DFT results

β-MoSi$_{2}$ (space group P6$_{2}$22) by LC-ωPBE => theoretical widest gap in the density of states around E$_{F}$ 4.517 eV, theoretical HOMO-LUMO gap 4.517 eV